zinc-blende ZnSe (space group F-43m), Li on Zn's site next to Li on Zn's site, charge 0, Cs symmetry by PBEsol at r2SCAN's lattice → ⟨d(Li–Se)⟩ over 2 neighbours for the defect's Li with the shorter nearest Se separation (64-site supercell, one k-point) 2.382 Å, mean distance from Li to 3 Se neighbours for the defect's Li with the longer distance to its nearest Se, 64-site cell, one k-point 2.447 Å